{"compound": "YAuAg", "space_group": "Cmcm", "method": "r2SCAN+rVV10", "density of states within about 0.2 eV of the Fermi level [states/eV per atom]": 0.549}
{"compound": "rhombohedral Al₄GaN₂As₃", "space_group": "R3m", "system": "under biaxial strain of +1.5% in the (0001) plane", "method": "r2SCAN meta-GGA", "density of states within about 0.2 eV of the Fermi level [states/eV per atom]": 0.035, "energy relative to the unstrained cell [meV/atom]": 4.708, "mean in-plane stress, positive in tension [GPa]": 2.825}
{"compound": "tetragonal Pd₂Pt₂Co", "space_group": "I4mm", "method": "DFT (PBEsol)", "density of states within about 0.2 eV of the Fermi level [states/eV per atom]": 1.295, "spin polarisation near the Fermi level [%]": -22.89, "shear modulus (Hill average) [GPa]": 90.97, "Young's modulus (Hill average) [GPa]": 242.2, "elastic constant C11 [GPa]": 419.6, "elastic constant C12 [GPa]": 120.8}
{"compound": "tetragonal Pd₂YAl", "space_group": "P4/mmm", "method": "DFT-LDA", "remark": "doubtful", "density of states within about 0.2 eV of the Fermi level [states/eV per atom]": 0.498, "mean Fermi velocity [10⁵ m/s]": 5.309}
{"compound": "rhombohedral InGeTe₂", "space_group": "R3̄m", "method": "vdW-DF3-opt1", "density of states within about 0.2 eV of the Fermi level [states/eV per atom]": 0.432, "mean Fermi velocity [10⁵ m/s]": 7.252}
{"compound": "ZrIrCu", "space_group": "Cmcm", "method": "DFT-LDA", "density of states within about 0.2 eV of the Fermi level [states/eV per atom]": 0.551}
{"compound": "tetragonal RhAlMo₂", "space_group": "P4/mmm", "method": "DFT-LDA", "density of states within about 0.2 eV of the Fermi level [states/eV per atom]": 0.589, "mean Fermi velocity [10⁵ m/s]": 3.455}
{"compound": "tetragonal PdTa", "space_group": "P4/nmm", "system": "under uniaxial strain of -1.6% in the [100] direction", "method": "HISS", "density of states within about 0.2 eV of the Fermi level [states/eV per atom]": 0.334, "mean Fermi velocity [10⁵ m/s]": 6.410, "energy relative to the unstrained cell [meV/atom]": 2.379, "uniaxial stress, positive in tension [GPa]": -3.053}